Calculated properties

Q: What does LDA give for the (100) surface plane of Al5P2As3 (#119) (7.9 Å slab)?
A: The CBM depth below vacuum is 4.35 eV.

Task: estimate the r2SCAN result for the (001) surface plane of rock-salt AgCl (#225) (8.4 Å slab).
Answer: CBM depth below vacuum 4.13 eV
Experimentally, AgCl (Fm-3m) has an electron affinity of 3 eV.

Task: estimate the HSE06@PBE result for the (010) surface of BiSbSeTe2 (Cm) (4.2 Å film).
Answer: CBM depth below vacuum 3.40 eV

Q: What does PBEsol give for the (010) surface plane of Al2PAs (#8) (6.0 Å slab)?
A: The CBM depth below vacuum is 5.16 eV.

Task: estimate the rev-vdW-DF2 result for the (110) surface plane of chalcopyrite InLiTe2 (#122) (9.2 Å slab).
Answer: CBM depth below vacuum 4.16 eV

Q: What does LDA give for the (11-20) surface of Al3BiAsSb (P3m1) (6.4 Å film)?
A: The CBM depth below vacuum is 4.98 eV.

Q: What does PBE give for the (110) surface of zinc-blende CdSe (F-43m) (8.7 Å film)?
A: The CBM depth below vacuum is 4.37 eV.
In the lab, CdSe (wurtzite, P63mc) shows an electron affinity of 4.95 eV (300 K).

Task: estimate the PBEsol result for the (11-20) surface plane of In2CTe (#160) (5.9 Å slab).
Answer: CBM depth below vacuum 4.33 eV

Task: estimate the PBE result for the (110) surface plane of Pb5SeTe4 (#139) (9.6 Å slab).
Answer: CBM depth below vacuum 3.62 eV

Q: What does PBE give for the (110) surface of KNaGeF6 (F-43m) (8.8 Å film)?
A: The CBM depth below vacuum is 3.06 eV.

Q: What does PBEsol give for the (100) surface of Ga2Al3Sb5 (Imm2) (4.4 Å film)?
A: The CBM depth below vacuum is 3.79 eV.

Q: What does LDA give for an atomically thin sheet of Pd3P2S8 (#164) (2 layers thick)?
A: The CBM depth below vacuum is 4.76 eV.

Task: estimate the PBEsol result for the (11-20) surface plane of gallium aluminum phosphide (GaAlP2) (#156) (5.8 Å slab).
Answer: CBM depth below vacuum 4.65 eV

Q: What does PBE give for the (010) surface plane of BiSb3Se2Te4 (#8) (8.4 Å slab)?
A: The CBM depth below vacuum is 3.97 eV.

Q: What does PBEsol give for an atomically thin sheet of GeSb2SeTe3 (remark: doubtful)?
A: The CBM depth below vacuum is 4.32 eV.

Q: What does r2SCAN give for the (010) surface of Ga3Al2P4As (Cm) (5.8 Å film)?
A: The CBM depth below vacuum is 5.05 eV.

Task: estimate the PBE result for the neutral Te vacancy (V_Te) (site 1 of 4) in a sheet of MoTe4Br (36-atom host supercell).
Answer: CBM depth below vacuum 4.21 eV

Q: What does PBE give for the (010) surface plane of Au2Na2TeSe (#38) (4.7 Å slab)?
A: The CBM depth below vacuum is 3.11 eV.

Q: What does PBE give for the (010) surface plane of magnesium zinc oxide (MgZnO2) (#12) (4.5 Å slab)?
A: The CBM depth below vacuum is 4.36 eV.

Task: estimate the HSE06@PBE result for an atomically thin sheet of Pb2Zn3SiCl18.
Answer: CBM depth below vacuum 5.98 eV

Q: What does HSE06@PBE give for an atomically thin sheet of molybdenum selenide (MoSe2)?
A: The CBM depth below vacuum is 3.48 eV.

Task: estimate the HSE06 result for the (10-10) surface plane of aluminum nitride (AlN) (8.1 Å slab).
Answer: CBM depth below vacuum 2.74 eV
Experiment gives AlN (P63mc) an electron affinity of 1.9 eV.

Task: estimate the PBE result for the (11-20) surface of SnSi2 (P3m1) (8.2 Å film, hydrogen-capped).
Answer: CBM depth below vacuum 3.35 eV

Task: estimate the HSE06@PBE result for a sheet of Mo2Te3S (Cm) (2 layers) (remark: doubtful).
Answer: CBM depth below vacuum 4.18 eV